Calculated properties

PET-OMat-S (machine-learned potential) run on orthorhombic Al₂CuRu in Amm2 finished: shear modulus (Hill average) = 77.45 GPa, Young's modulus (Hill average) = 198.6 GPa
rVV10 run on monoclinic Pd₂TeSeS₂ in P2₁, under 8 GPa pressure finished: lattice constant a = 6.156 Å, lattice constant b = 6.087 Å, lattice constant c = 6.167 Å, density = 6.949 g/cm³, mean distance to the nearest neighbour = 2.404 Å, shortest distance from S to its first shell of neighbours = 2.281 Å
LDA run on monoclinic InAlN₂ in Cm, (001)-plane biaxial strain: -0.75% finished: computed band gap = 1.24 eV [measured: Al0.5In0.5N (alloy, wurtzite, P63mc): optical gap 2.56 eV (film, sputtered on sapphire, degenerate n-type 10^20-10^21 cm-3, Burstein-Moss shifted)]
HSE06@PBE run on rhombohedral PtSn₃S₈ in R3̄m (remark: doubtful: the step to a band edge, which was taken from another method's bands, may not hold here) finished: computed band gap = 1.79 eV